crystal  case  method  remark  result
α-cristobalite SiO₂(101) surface with 4.9 single silanol groups per nm²  surface O atom (bonded to H and Si, and to Hf of the adsorbate; 0.2 Å below the adsorbate-free surface's top heavy atom) beside the adsorbed product of the step In-O-H* + HfCl4 → In-O-HfCl3* + HCl (earlier: InMe3 binds at O-H and loses Me as CH4, then H2O replaces the grafted group's Me with OH, releasing CH4 (twice)), coverage = 0.61/nm2  r2SCAN+rVV10  the product may have lower forms  O-H bond distance 0.98 Å; O-Si bond distance 1.69 Å; O–Hf(ads) bond length 2.27 Å
H-terminated Si(111) (one H per top-layer Si atom)  O atom (in H2O4Ru; bonded to H and Ru, and to Si of the surface; one of 2 alike) of reacted RuO4 (split into Ru (on Si), 2 × OH (with H from the slab, on Si) and 2 × O (on Si)), coverage = 0.87/nm2  r2SCAN+rVV10  other products may be lower  O-H bond distance 0.96 Å; O-Ru bond distance 2.22 Å; adsorbate–substrate bond distance d(O–Si) 1.72 Å; vertical position with respect to the top non-H surface atom prior to adsorption 1.8 Å